Computed values

Sr on Hf's site next to Ti on Hf's site in monoclinic HfO2 (P21/c) was studied in r²SCAN, where its metastable charge-state transition level (−1/−2) referenced to the VBM equals 0.61 eV.

Niobium on the scandium site (Nb$_{\mathrm{Sc}}$) in monoclinic wolframite scandium niobate was studied in DD-RSH-CAM, where its photoluminescence linewidth at room temperature for recombination of a valence-band hole with the defect in charge state +1 equals 0.72 eV.

The (100) facet of TiP$_{2}$S$_{6}$ (Fdd2) (terminated by half a layer of S over S, P, 2 S, Ti, half a layer of S and S) was studied in r²SCAN, where its computed surface bandgap E$_{g}$ equals 1.64 eV.

The (001) facet of ZnIn$_{2}$SeS$_{3}$ (P2/m) (terminated by Se over S, from the bulk band edges) was studied in r²SCAN+rVV10, where its EA equals 4.93 eV.

Within r²SCAN, the (101) facet of UCoAs$_{2}$ (uranium cobalt arsenide) (P4/nmm) (terminated by As over CoAs) is found to have a sphere-integrated magnetisation of the outermost cobalt atoms of 1.10 μ_B and a sphere-integrated magnetisation of the outermost uranium atoms of 2.22 μ_B.

Within r²SCAN, the (100) surface of cubic Laves phase LaAl2 (Fd-3m) (ending in half a plane of Al over La) is found to have a tensile surface stress τ averaged over in-plane directions of 1.4 N/m.

Within r²SCAN, the (010) facet of HfTi$_{3}$N$_{4}$ (hafnium titanium nitride) (Cmmm) (terminated by Ti$_{2}$N$_{2}$ over HfTiN$_{2}$ and, on the other side, terminated by HfTiN$_{2}$ over Ti$_{2}$N$_{2}$) is found to have an average surface energy of 1.53 J m-2 and an azimuthally averaged mean surface stress (tensile > 0) of 3.8 N/m.

Within HSE06, interstitial hydrogen (H$_{\mathrm{i}}$) in wurtz-stannite Cu$_{2}$MgSiS$_{4}$ is found to have a charge-state transition level (+1/−1) referenced to the VBM of 1.24 eV and a charge-state transition level (+1/−1) under the CBM of 1.83 eV.

The (001) facet of AgIn$_{3}$P$_{2}$Se$_{2}$ (P$\bar{4}$m2) (terminated by half a layer of Ag over Se, from the bulk band edges) was studied in HSE06, where its VBM depth below vacuum equals 5.50 eV.

A magnesium divacancy (Va$_{\mathrm{Mg}}$–Va$_{\mathrm{Mg}}$) in rock-salt magnesium oxide was studied in HSE06, where its charge-state transition level (−2/−3) referenced to the VBM equals 2.03 eV and its charge-state transition level (−2/−3) under the CBM equals 4.51 eV.

Within r²SCAN, the (110) surface of La(CN2)F (Cmcm) (ending in F over La) is found to have a surface energy σ of 0.72 J m-2.

A vacant selenium site (Va$_{\mathrm{Se}}$) in ZnAlPSe (R3m) was studied in r²SCAN with HSE06 band edges (remark: further charges may be stable), where its number of singly occupied orbitals in the +2 charge state equals 0.00, its number of singly occupied orbitals in the 0 charge state equals 0.00, its number of singly occupied orbitals in the -1 charge state equals 1 and its number of singly occupied orbitals in the -2 charge state equals 0.00.